Simulation summary

* BaSrCoVO$_{6}$ (F$\bar{4}$3m): DFT-PBEsol (remark: doubtful: the cell and its end members may not have kept one structure) energy of mixing from Sr2CoVO6 and Ba2CoVO6 in the Fm-3m structure 3.581 meV/atom